α-aluminum oxide (R-3c), Rh_{Al}, charge +1, spin 1/2, about C1 symmetry, nucleus: O with 3 Al at 1.86 to 2.01 Å and 1 Rh at 1.94 Å, 1.94 Å from the atom with the most spin
functional: DFT-HSE06
PAW-sphere p spin population of the atom: 0.049 electrons

thermal ALD Ni2Al3 on an Al-terminated Ni2Al3 (10-11) substrate, with a Ni(C5H4C2H5)2 dose followed by an Al(C2H5)3 dose, doses: 10 Pa for 2 s then 100 Pa for 10 s, with 5 s purges
functional: a mean-field microkinetic model on rev-vdW-DF2 (worse than guessing on published processes)
remark: this model missed its lab check; the model has no sink for the precursor's carbon, so any that stays limits growth; no growth of Ni2Al3, with solid C favoured; that may be false, as this functional puts deposition too far uphill
net number of Al atoms deposited per unit area per cycle at 100 °C: 0.00 atoms/nm²
net number of Ni atoms deposited per unit area per cycle at 100 °C: 0.00 atoms/nm²

amorphous SiO2 between W(110) electrodes with 1.8 more O per nm², O atom (bonded to 2 Si at 1.62 to 1.65 Å with an angle of 141°; 1.9 Å from the defect's centre; 3.3 Å into the amorphous SiO2 from the electrode's outer plane) at an O vacancy (1.7 Å into the amorphous SiO2 from the electrode's outer plane) in a stack
functional: DFT-r2SCAN
remark: one small model of the interface; the stack has a lower, rebuilt form
Bader atomic charge Q_B(O) in the electronic ground state: -1.69 e
number of extra electrons on the core-ionised atom in bands within approximately 1 eV of the Fermi level: -0.01

parallel bilayer of H-WTe2 on ZrS2 in AbC AbA stacking, stacking order: bottom → top, anions: uppercase, in-plane lattices: strained to match
functional: r2SCAN+rVV10
remark: not checked against measurements; rough, as the gap is nearly or fully closed
vertical distance between the nearest atomic planes of adjacent layers: 3.233 Å
electrostatic potential difference (vacuum above minus vacuum below): 461.1 mV
rigid-layer shear mode frequency: 17.3 1/cm
interlayer breathing mode frequency in the rigid-layer approximation: 31.3 1/cm
net number of electrons transferred per unit area from the lower layer to the upper layer: -13.02 ×10¹² cm⁻²